Computed values

Crystal & Symmetry & Method & Result \\
\hline
HgGa$_4$P$_4$Se & Cm, no. 8 & r²SCAN with the gap of HSE06, with independent particles & n$_{max}$ at 1550 nm 3.13 \\
YSb$_3$S$_6$ & P2$_1$/m, no. 11 & HSE06 & theoretical direct band gap 1.56 eV \\